Computed values

When a Ga atom (bonded to 4 O at 1.80 to 1.86 Å) in a-GaZnO (Ga:Zn = 1:1) (defect-free, quenched sample 2) is calculated with r²SCAN (remark: such values missed their lab check; a learned potential made the glass), the quadrupole coupling C_Q of ⁷¹Ga is 9.5 MHz and the field-gradient asymmetry η is 0.40.
When a Ga atom (bonded to 4 O; 2.51 Å from the defect) at interstitial H (charge +1; as a hydroxyl; nearest metals Zn at 2.5 Å, Ga at 2.5 Å, In at 2.6 Å, In at 2.8 Å and In at 2.9 Å) in a-In–Ga–Zn–O with cation ratio In:Ga:Zn = 3:1:2 is calculated with LAK on r2SCAN geometries (remark: such values missed their lab check; a learned potential made the glass; the sign means little, as η is near 1), the quadrupole coupling C_Q of ⁷¹Ga is 8.0 MHz.